| crystal | case | method | remark | migration energy for long-range transport measured from the global-minimum site, charge state +2 [eV] |
|---|---|---|---|---|
| low-density amorphous InGaZnO4 (5.24 g/cm³) with an O vacancy | model 3 (168 atoms/cell) | HISS | a learned potential made the glass; not checked against measurements; corrected for the glass's own relaxation | 1.97 |